tetragonal AuSn4Sb5 [I4/mmm] / r2SCAN+rVV10 / elastic tensor component C11 96.6 GPa / elastic tensor component C12 71.8 GPa / elastic tensor component C13 23.6 GPa / elastic tensor component C33 152 GPa / elastic tensor component C44 15.9 GPa / elastic tensor component C66 58.0 GPa